First-principles data

According to r2SCAN, Zr9Be8PbSi8Bi [P-3m1] has a density of 5.80 g cm⁻³, an energy above the convex hull of competing phases of 27 meV per atom, a cohesive energy per atom of 5.30 eV atom⁻¹ and a density of states at the Fermi level of 0.24 per eV per atom.

At the the study of doping limits (r2SCAN+rVV10, against HSE06's band edges) level, ZrSeS [P3̄m1, #164] shows an n-type doping limit below the CBM of -0.70 eV.

At the r2SCAN level, Sc6Ru6Ga17 [Fm-3m] shows a shear modulus G of 67 GPa and a Young's modulus of 167 GPa.

At the r2SCAN level, Ag₂Pt₄Rh₂Ni₃ [R3̄m, #166] shows a V/N of 14.3 Å3/atom.

At the r2SCAN+rVV10 level, AcTaO4 [Pnma] shows a density of 9.12 g cm⁻³, an energy above the convex hull of competing phases of 15 meV per atom and a cohesive energy per atom of 7.50 eV atom⁻¹.

According to r2SCAN+rVV10, InBi₃Te₆ [R3m, #160] has a heat of formation of -0.29 eV atom⁻¹.

At the r2SCAN+rVV10 level, Se8S [C2] shows a total magnetic moment per atom of 0.00 Bohr magnetons per atom.

According to r2SCAN, MnKS₂ [C2/c, #15] has a total magnetic moment per atom of 0.00 Bohr magnetons per atom.

At the r2SCAN+rVV10 level, the (11-1) surface of RbAuCl4 [C2/c] shows a specific surface energy of 0.23 J m⁻².

At the r2SCAN level, TcZr₆ThPb₈O₂₄ [R3, #146] (remark: the magnetic order is undecided) shows a total magnetic moment per atom of 0.07 Bohr magnetons per atom.

According to RPA, on RPBE's structures, NbHf₄Sc₃N₈(001) [P4/mmm, #123] (sites: 2) has a ΔE_ads of CO at the RPA level of -1.14 eV.

At the r2SCAN+rVV10 level, AgBa₂AsSe [P6₃/mmc, #194] shows a theoretical minimum vertical gap between the valence and conduction bands of 0.89 eV.

According to r2SCAN+rVV10, TaSiTe(001) [P4/nmm, #129] has a specific surface energy of 0.23 J m⁻².

At the r2SCAN level, a neutral Ga vacancy defect in Ga₈Gd₂₄O₄₇ [Pm, #6] (Ga-rich regime) shows an energy of formation of 3.02 eV.

At the r2SCAN level, Ca8Ga15AlO32 [Pm] shows a donor level depth EC − ED (hydrogenic model) of 28.36 meV, a donor Bohr radius of 17.7 Å and a static dielectric constant for point-charge screening of 14.2.

According to r2SCAN, BaPdSi [P213] (face: (1 1 0)) has a (110) surface energy (lowest-energy termination) of 0.65 J m⁻².

At the r2SCAN+rVV10, against HSE06's band edges level, the H interstitial in Zn₃MgTe₄ [I4̄2m, #121] shows a donor ionization energy of 1.42 eV, an energy of the defect's acceptor level (E_VBM = 0) of 1.04 eV, an energy separation between the deepest defect level and the nearest band edge of 1.04 eV and a formation energy of H_i⁺ at the VBM of 1.08 eV.

At the r2SCAN level, Ru₃TcO [P3̄m1, #164] shows a V/N of 13.0 Å3/atom.

According to HSE06, HfGe₂O₆ [Pbcn, #60] has a theoretical E_gap of 4.89 eV.

At the r2SCAN level, Sc₁₄K₄S₂₁(102) [C2/m, #12] shows a work function φ of 3.32 eV.

At the r2SCAN level, Ni2Ir3Pt3 [P4/mmm] shows a shear modulus G of 141 GPa and a Young's modulus of 363 GPa.

At the r2SCAN level, TcTiSi(001) [Pnma, #62] shows a specific surface energy of 2.57 J m⁻².

According to r2SCAN, ThMgO₃ [Pnma, #62] has a V/N of 12.3 Å3/atom.

According to r2SCAN, the (201) surface of Y4Sb3O [C2/m] (remark: perhaps lowered by a distortion) has a specific surface energy of 0.35 J m⁻².

According to r2SCAN+rVV10, CuLa₂N₃(001) [Immm, #71] has a specific surface energy of 1.18 J m⁻².

At the r2SCAN level, NiWB₂(131) [Cmcm, #63] shows a specific surface energy of 2.07 J m⁻².

According to r2SCAN, BiOSe [I4/mmm, #139] has a heat of formation of -0.83 eV atom⁻¹.

According to HSE06, VTaSiO₇ [P2₁3, #198] has a theoretical E_gap of 4.53 eV.

According to r2SCAN+rVV10, Sb₃AsS₄Br₄(102̄) [P1, #1] has a specific surface energy of 0.24 J m⁻².

At the r2SCAN+rVV10 level, DyLaO₂Cl₂ [P2₁/m, #11] (remark: 4f levels left out) shows a theoretical E_gap of 4.67 eV.

At the PET-MAD, on structures that it relaxed and DFT didn't level, γ''-Ni₃Nb(112) [I4/mmm, #139] (remark: on (112), O next to Nb, H to Nb and Ni) shows a ΔE‡(H₂O* dissociation, MLIP//MLIP) of 0.52 eV and a H₂O dissociation TS energy from a machine-learning potential on structures it optimized of -0.28 eV.

According to DD-r2SCANH with spin-orbit coupling, ZnMgO₂ [Pmc2₁, #26] has a theoretical E_gap of 5.37 eV. Measurements on Mg0.5Zn0.5O (alloy) find a band gap of 4.5 eV (film).